DFT results

Formula	System	Theory	Ni-Cl separation at the saddle point for the dissociating bond [Å]	Imaginary frequency of the transition state (magnitude, rigid slab) [cm^-1]	net adsorbate charge at the transition state from Bader analysis [e]	Zero-point vibrational energy correction to the forward reaction barrier [eV]
reaction Ni(tmeda)Cl* → Ni(tmeda)* + Cl* on Al-terminated NiAl(100)	tmeda: tetramethylethylenediamine	rev-vdW-DF2	3.17	68	-2.17	-0.01